DFT results

Calculations on vanadium(II) sulfide (P63mc) (spins up-down-up-down) with r2SCAN yield a density of electronic states g(E) within roughly 0.4 eV on either side of the Fermi level of 0.500 states/eV per atom and a largest local spin magnetic moment μ_spin of 2.047 μB.
With r2SCAN, we obtain for Y2FeCoGe4 (P1) an E_f of -0.52 eV/atom.
With PBEsol, we obtain for the lithium magnesium oxide Li3MgO (Pm-3m) an E_f of -0.82 eV/atom.
With evGW0@r²SCAN, we obtain for Ge3SeTe2 (P3m1) a calculated Eg of 0.59 eV.
Calculations on the V-Ir compound V11Ir (Immm) with optPBE-vdW yield a density of electronic states g(E) within roughly 0.4 eV on either side of the Fermi level of 1.299 states/eV per atom.
With MACE-MPA-0 (machine-learned potential), we obtain for In8P4As3Sb (P3m1) a bulk modulus B0 of 56 GPa.
Calculations on the niobium aluminum nitride NbAlN (P4/nmm) with MACE-MPA-0 (machine-learned potential) (remark: doubtful: the cell is unstable against strain in DFT) yield an elastic constant C44 of 58.70 GPa, a νH of 0.360, a vL (polycrystal) of 6.981 km s⁻¹, a polycrystalline transverse sound velocity of 3.267 km s⁻¹ and a Debye temperature derived from elastic moduli of 474.7 K.
Calculations on Zr2NbB4 (Immm) (on the lattice of Ti2NbB4) with PBEsol yield a density of electronic states g(E) within roughly 0.2 eV on either side of the Fermi level of 0.334 states/eV per atom.